First-principles data

compound	space group	case	theory	remark	result
β-Ga2O3	C2/m	Bi on Ga's site, on the Ga site with 6 O neighbours at a mean 2.00 Å, net spin 1 μB at charge +1 and 0 μB at charge 0	DD-r²SCAN + one-dimensional multiphonon theory with HSE06 coupling	other routes probably dominate; such values missed their lab check badly, and real capture can be far faster	direct MPE electron capture cross section at 300 K (initial charge +1) 6.6e-19 cm²
ordered Hf0.5Zr0.5O2	Pc	N incorporated on the O sublattice, on the O site with 2 Hf + 1 Zr neighbours at a mean 2.11 Å, net spin 1 μB at charge 0 and 0 μB at charge -1, in a metastable form at charge -1	HSE06 + one-dimensional multiphonon theory	one charge is never the lowest (negative U); the host also self-traps holes; from an extrapolated curve; other routes probably dominate; such values missed their lab check badly, and real capture can be far faster	direct non-radiative multiphonon capture cross-section for holes at 300 K, defect initially in charge state -1 5e-16 cm²; direct non-radiative multiphonon capture cross-section for holes at 150 K, defect initially in charge state -1 2.7e-16 cm²; direct non-radiative multiphonon capture cross-section for holes at 450 K, defect initially in charge state -1 1.1e-15 cm²; nonradiative hole capture coefficient at 300 K, direct multiphonon emission, for a centre initially in charge state -1 3.7e-09 cm³/s; apparent activation energy Eσ for hole capture at charge -1, from the cross-section near 300 K 0.04 eV
diamond cubic silicon	Fd-3m	Zn–Al complex (Zn(Si)–Al(Si)), net spin 1 μB at charge 0 and 0 μB at charge -1	HISS + one-dimensional multiphonon theory with HSE06 coupling	from an extrapolated curve; other routes probably dominate; near or past the s-wave limit, so it only shows fast capture; such values missed their lab check badly, and real capture can be far faster	direct non-radiative multiphonon capture cross-section for holes at 300 K, defect initially in charge state -1 1.2e-13 cm²
c-indium(III) oxide	-	N interstitial, net spin 1 μB at charge +4 and 0 μB at charge +3, in a metastable form at charge +3	DD-r²SCAN + one-dimensional multiphonon theory with HSE06 coupling	the same atoms are lower as another defect; the carrier changes its orbital on the way; near or past the s-wave limit, so it only shows fast capture; such values missed their lab check badly, and real capture can be far faster	direct MPE electron capture cross section at 300 K (initial charge +4) 6.7e-14 cm²